Simulation summary

crystal  symmetry  method  result  measured
Ti4CoNi  P4/mmm  r²SCAN  magnetic moment per atom 0.12 μB per atom  -
copper gallium sulfide (CuGaS2)  Cm  HSE  calculated direct band gap 1.60 eV  CuGaS2 (chalcopyrite, I-42d): band gap = 2.4 eV (300 K)